DFT results

Calculations on SrPdGe3 (I4mm) with DFT-r2SCAN yield a resistivity times mean free path along worst axis of 20.6 ×10⁻¹⁶ Ω m². With r²SCAN+rVV10, we obtain for CrCoRb₂S₄ (Fddd) a nearest neighbours (Cr–S) of 2.17 Å, a nearest neighbours (Co–S) of 2.23 Å and a nearest neighbours (Rb–S) of 3.37 Å. With r²SCAN+rVV10, we obtain for 2H-NbSe2 (P63/mmc) a states at the Fermi level per eV per atom of its element (Nb 4d) of 0.74 and a states at the Fermi level per eV per atom of its element (Se 4p) of 0.10. With r²SCAN+U, we obtain for Ni₂HgRb₃F₉ (P-3m1) an energy of formation of -2.50 eV/atom. Calculations on In₈Au₂Pd₃ (Cmmm) with DFT-r2SCAN yield an electrons per atom (filled shells, In 5p) of 2.0 and a band centre from the Fermi level (filled shells, In 5p) of -3.64 eV. Calculations on VMnAl (I4mm) with DFT-r2SCAN yield a shear modulus of 91.1 GPa, a Young's modulus of 211 GPa, a Poisson ratio of 0.16, a density of 5.28 g/cm³, a hydrostatic bulk modulus of 103 GPa and a universal anisotropy index of 0.48. Calculations on Sn₄Rh₅Ba₂ (Fmmm) with DFT-r2SCAN yield a states at the Fermi level per eV per atom of its element (Ba 5d) of 0.31, a states at the Fermi level per eV per atom of its element (Rh 4d) of 0.53, a states at the Fermi level per eV per atom of its element (Sn 5s) of 0.060 and a states at the Fermi level per eV per atom of its element (Sn 5p) of 0.40. With DFT-r2SCAN, we obtain for SnGa₂Rh₅La₂ (P4/mbm) a field gradient Vzz (La) of 15.2 ×10²¹ V/m², a field gradient's asymmetry (La) of 0.48, a quadrupole coupling size (La) of 75.8 MHz, a highest NQR line (La) of 15.9 MHz, a field gradient Vzz (Ga) of -4.93 ×10²¹ V/m² and a field gradient's asymmetry (Ga) of 0.09. Calculations on YMnRuSi2 (I-4m2) with r²SCAN + SOC yield a magnetic anisotropy constant of 1.17 MJ/m³, a magnetic anisotropy energy of 0.60 meV per magnetic atom, a magnetic anisotropy field of 7.5 T, a magnetic hardness parameter of 3.07, a bound on the energy product of 31 kJ/m³ and a spin magnetisation of 0.40 T. With r²SCAN+rVV10, we obtain for Sn₃AgTe₄ (I4/mmm) a resistivity times mean free path along worst axis of 23.6 ×10⁻¹⁶ Ω m². Calculations on Ru-99 Moessbauer spectrometry of Ru₄ZrSc₃ (R-3m) with DFT-r2SCAN yield a mean isomer shift against Ru metal of -0.10 mm/s. Calculations on AgPt₃La₆ (P2₁/m) with DFT-r2SCAN yield a states at Fermi level with spin-orbit coupling of 0.99 per eV per atom. With DFT-r2SCAN, we obtain for BiPd2Se3 (P-3m1) an absorption of a small sphere in water (400 to 700 nm) of 17 μm²/μm³ and an absorption of a small sphere in water (700 to 1350 nm) of 4.6 μm²/μm³. With r²SCAN+rVV10, we obtain for NiV2Se4S2 (C2/m) an interband ε2 (3 eV) of 13 and an interband ε2 (5 eV) of 8.5. Calculations on ordered PbSe₀.₂S₀.₈ (I4/mmm) with r²SCAN+rVV10 yield a hole mass (in the ab plane) of 0.15 m_e and a hole mass (along c) of 0.23 m_e. With DFT-r2SCAN, we obtain for Y₈CP₃S₃ (R-3m) a band centre from the Fermi level (filled shells, S 3p) of -5.07 eV. With DFT-r2SCAN, we obtain for Ca2InVO6 (P21/c) a mean Bader basin volume (Ca) of 11.4 Å³, a mean Bader basin volume (In) of 11.1 Å³, a mean Bader basin volume (V) of 6.1 Å³ and a mean Bader basin volume (O) of 12.8 Å³. Calculations on SnPt₆Ni₂ (C2/m) with DFT-HSE06 yield a calculated band gap of 0.00 eV. Calculations on NpHgPbCl₆ (P-31c) with r²SCAN+rVV10 yield a volume of 35.1 Å³/atom. Calculations on RbK3P2O7 (C2221) with DFT-r2SCAN yield a distance to the next valence band of 0.00 eV. Calculations on Hg₂Br₃F (C2/m) with r²SCAN+rVV10 shifted to the HSE06 gap yield an onset of direct absorption at 1 per μm of 3.57 eV, a calculated onset above band gap of 0.32 eV, an onset of direct absorption at 10 per μm of 4.38 eV, a direct absorption at 589 nm of 0.00 per μm and an efficiency of an ideal solar cell 0.5 μm thick by direct absorption of 0.9 %. With r²SCAN+U shifted to the HSE06 gap, we obtain for RaCoF6 (P-1) a refractive index at 589 nm (at 44° from c) of 1.74, a refractive index at 589 nm (at 34° from b) of 1.75 and a refractive index at 589 nm (at 48° from a) of 1.76. Calculations on SnZn₂SiAs₄ (I-42m) with DFT-r2SCAN yield a hole mass (in the ab plane) of 0.32 m_e and a hole mass (along c) of 0.38 m_e. With DFT-r2SCAN, we obtain for V₃Ag₂SeS₆ (Amm2) a mean Bader basin volume (Ag) of 20.3 Å³, a mean Bader basin volume (V) of 9.1 Å³, a mean Bader basin volume (Se) of 25.2 Å³ and a mean Bader basin volume (S) of 19.8 Å³. Calculations on Pt₅Ca₂P₂ (P4/mmm) with DFT-r2SCAN yield a nearest neighbours (P–P) of 2.22 Å, a nearest neighbours (Pt–P) of 2.38 Å and a nearest neighbours (Ca–Pt) of 2.93 Å. Calculations on Au₈PdMg₂ (C2/m) with DFT-r2SCAN yield a colour CIELAB (L*) of 84, a colour CIELAB (a*) of 2, a colour CIELAB (b*) of 15 and a colour CIELAB (C*) of 15. With GW (G0W0@r²SCAN), we obtain for GaLaBaO₄ (P2₁2₁2₁) a calculated least direct gap of 6.28 eV, a quasiparticle weight at valence top of 0.77, a quasiparticle weight at conduction bottom of 0.83, a calculated band gap with spin-orbit coupling of 6.27 eV and a calculated least direct gap with spin-orbit coupling of 6.27 eV. Calculations on CuMgSrSi₂ (I-4m2) with DFT-r2SCAN yield a shear modulus of 51.2 GPa, a Young's modulus of 123 GPa, a Poisson ratio of 0.20, a density of 3.91 g/cm³, a hydrostatic bulk modulus of 69.2 GPa and a universal anisotropy index of 0.10. Calculations on LiMgHgF6 (C2/c) with DFT-r2SCAN yield an energy of formation of -2.51 eV/atom. Calculations on GaRhFe₂ (F-43m) with DFT-r2SCAN yield a magnetisation of 1.28 T and a spin polarisation at Fermi level of -43 %. With DFT-r2SCAN, we obtain for GaCsGeO₄ (P6₃) a field gradient Vzz (Cs) of -3.76 ×10²¹ V/m², a field gradient's asymmetry (Cs) of 0.00, a quadrupole coupling size (Cs) of 0.312 MHz, a highest NQR line (Cs) of 0.067 MHz, a field gradient Vzz (Ga) of 1.63 ×10²¹ V/m² and a field gradient's asymmetry (Ga) of 0.00. Calculations on PaLaBa₂S₆ (P2₁/c) with r²SCAN+rVV10 yield an electron density of states mass of 21 m_e, an effective density of conduction states at 300 K of 2.4e+21 per cm³, a distance to the next conduction band of 0.00 eV, a hole mass of 3.4 m_e, a hole density of states mass of 6.4 m_e and an effective density of valence states at 300 K of 4e+20 per cm³.